Computed values

According to rev-vdW-DF2, a sheet of SnZnTe2 (space group R3m) (1 layer) (remark: doubtful) has an ionization energy of 4.97 eV.

According to r2SCAN meta-GGA, Fe substituting for Ni in PtNiSi2 (space group Pmn21) (1 in 8) (remark: doubtful: it includes the strain energy of another functional's geometry) has an energy of substitution of 0.37 eV.

According to DFT (PBEsol), monoclinic CaPbF4 (space group P21/m, monoclinic) has a unit-cell parameter a of 6.204 angstrom, a lattice parameter b of 3.762 angstrom, a unit cell dimension c of 7.274 angstrom, a density of 6.340 g cm⁻³, a ⟨d_NN⟩ of 2.328 angstrom and a cell angle beta (conventional cell) of 94.06 degrees.

At the DFT (PBE) level, CsRb2Sn3I9 (space group P-3m1) shows a reciprocal of the direction-averaged inverse hole effective mass of 0.044 mₑ.

According to MACE-MPA-0 (machine-learned potential), a (1 1 0) slab of rock salt SnTe (space group Fm-3m, cubic) (6.8 Å thick) has a surface formation energy of 0.38 J/m^2.

According to PBE0, Co_Li (site 1 of 3) in monoclinic Li4H3O3Br (space group P21/m, monoclinic) (12.5% Co-doped) has a calculated HOMO-LUMO gap of 2.728 eV, a M_tot per cell of 2 μ_B and a maximum atom-resolved spin moment of 1.865 μ_B.

According to DFT (PBE), orthorhombic Ba2InBi (space group Amm2, orthorhombic) has a unit-cell parameter a of 4.890 angstrom, a lattice parameter b of 5.314 angstrom, a unit cell dimension c of 12.97 angstrom, a density of 5.899 g cm⁻³, a ⟨d_NN⟩ of 3.429 angstrom and a shortest nearest-neighbor distance of 3.175 angstrom.

According to PBE+D3(BJ), InVSe4 (space group P2/m) has a density of states N(E) averaged over approximately E_F ± 0.2 eV of 0.551 states/eV per atom, a spin polarisation near the Fermi level of 29.81 % and a maximum atom-resolved spin moment of 0.615 μ_B.